Computed values

With r2SCAN meta-GGA, we obtain for the 155Gd Mössbauer parameters of monoclinic gadolinium cobalt silicide Gd₂CoSi₂ (space group C2/m) a mean isomer shift against a source in SmPd3 of 0.39 mm/s.
With r2SCAN meta-GGA, we obtain for the 155Gd Mössbauer spectrum of GdAlCO (space group R-3m) a mean isomer shift against a source in SmPd3 of 0.44 mm/s.